Calculations on the band of the symmetric Si-O stretch of OH bonded to Si (one mode per cell) at the reacting site before the step O-H* + (O)2Hf(NEtMe)2* → (O)3Hf(NEtMe)* + HNEtMe (earlier: Hf(NEtMe)4 binds at O-H and loses NEtMe as HNEtMe, then the grafted group loses NEtMe as HNEtMe to another O-H) on a-SiO₂ surface at a coverage of 4.1 OH/nm² (computational cell 1.5 nm² in area) with PBEsol (remark: not checked against measurements; one small patch, and a learned potential made the glass) yield an infrared intensity per cell for polarization perpendicular to the surface of 24 km/mol.